First-principles data

## ordered Cs$_{0.5}$Rb$_{2.5}$AuBr$_2$ (C2/m, #12), (001) plane strained biaxially by -1%
r²SCAN+D4 results
low-frequency dielectric constant: 5.1